Simulation summary

HSE06 + SOC run on Zr₂SbP (P6₃/mmc, #194), mobile holes (h⁺) finished: thermopower at 300 K for a doping level of 1e+18 cm⁻³ = -23 μV K⁻¹, thermopower at 300 K for a doping level of 1e+19 cm⁻³ = -23 μV K⁻¹, thermopower at 300 K for a doping level of 1e+20 cm⁻³ = -23 μV K⁻¹, thermopower at 300 K for a doping level of 1e+21 cm⁻³ = 10 μV K⁻¹